DFT results

Al4InSb3As2 in No. 119 / r²SCAN (remark: without LO-TO splitting) / highest phonon wavenumber at q = 0 (without LO–TO splitting) 352 cm^-1
wolframite-type scandium orthotantalate, under biaxial strain of +1.5% in the (010) plane / HSE12s (remark: without LO-TO splitting) / highest phonon wavenumber at q = 0 (without LO–TO splitting) 843 cm^-1
LuBa2PO6 in No. 225 / optPBE-vdW / mean atomic volume 13.0 A^3/atom
TiNi2 in Fd-3m / EAM (force field) / mean atomic volume 12.9 A^3/atom
B2 MnNi / LDA (VWN) / total magnetic moment per atom 2.16 Bohr magnetons per atom
Cs2Zn2AsP in C2/m / HSE06 / maximum zone-centre vibrational frequency of the computational cell 312.4 cm^-1 / CsZnP–CsZnAs mixing energy (P63/mmc endmembers as reference) 1.826 meV/atom
wurtzite cadmium monosulfide, -2.25% strain along the [1-100] axis, no transverse cell relaxation / Stillinger-Weber (force field) / lowest optical-branch frequency at the BZ center (negative for an imaginary mode) 96.82 cm^-1
barium hafnium nitride (BaHfN2) in No. 129 / PBEsol / lowest optical-branch frequency at the BZ center (negative for an imaginary mode) 66.21 cm^-1
W3VSi2C6 in P3m1, at 10 GPa / r²SCAN / N(E) within ~0.4 eV of E_F 0.450 states/eV per atom
barium calcium sulfide (BaCa2S3) in No. 71 / HSEsol / calculated VBM–CBM gap 3.05 eV
titanium platinum lead silicide (Ti4Pt4PbSi3) in No. 121 / r2SCAN50 / calculated minimum direct band gap 3.370 eV
LaSrAsS in No. 160, [11-20], [0001] shear strain component = +3.6% / M06-SX / calculated minimum direct band gap 1.702 eV
VSe2 (vanadium(IV) selenide) in No. 160, P = 4 GPa / r²SCAN / total magnetic moment per atom 0.32 Bohr magnetons per atom
D019 Ir3W / r²SCAN (remark: without LO-TO splitting) / highest phonon wavenumber at q = 0 (without LO–TO splitting) 197 cm^-1
tin mercury cadmium sulfide (SnHg2Cd2S5) in No. 44 / r2SCAN-L / hole effective mass (harmonic mean over directions) 2.979 mₑ
Cs2TeO4 (caesium tellurate) in No. 121, fixed Rb2TeO4 cell / HSE06 / calculated VBM–CBM gap 4.96 eV
Sn2GePb2 in No. 166 / PBEsol / elastic stiffness c33 69.76 GPa / elastic stiffness c44 14.10 GPa / ν_H 0.319 / isotropic aggregate V_P 2.945 km s⁻¹ / transverse wave speed c_T in a polycrystalline solid 1.520 km s⁻¹ / Debye temperature Θ_D from the average sound velocity 155.2 K
Sc3CoAu2 intermetallic in No. 123 / PBEsol / elastic stiffness c13 102.0 GPa / elastic stiffness c33 160.2 GPa / elastic stiffness c44 49.41 GPa / maximum local spin moment 0.715 μB / ν_H 0.341 / isotropic aggregate V_P 4.336 km s⁻¹
HgCd2S2Te in No. 44, under biaxial strain of -1.5% in the (010) plane / PET-OMat-S (machine-learned potential) (remark: without LO-TO splitting) / highest phonon wavenumber at q = 0 (without LO–TO splitting) 261 cm^-1
CaAsPN4 in Cc / SCAN / calculated VBM–CBM gap 3.44 eV
KRbTl2O2 in Cm, -2.4% biaxial strain in the (010) plane / PBEsol+D3 / strain energy 4.491 meV/atom / direction-averaged in-plane stress σ_ip (positive for tension) -1.306 GPa
yttrium indium gallium phosphide (Y6InGa2P3) in No. 12 / PBEsol / average distance between In and its 6 nearest neighbours 3.107 Å / average distance between Ga and its 6 nearest neighbours 3.060 Å
TiWCu in P4/nmm, +2.4% biaxial strain in the (110) plane / LDA / calculated VBM–CBM gap 0.00 eV
TlHPbF6 in No. 1 / SevenNet-0 (machine-learned potential) (remark: without LO-TO splitting) / highest phonon wavenumber at q = 0 (without LO–TO splitting) 1443 cm^-1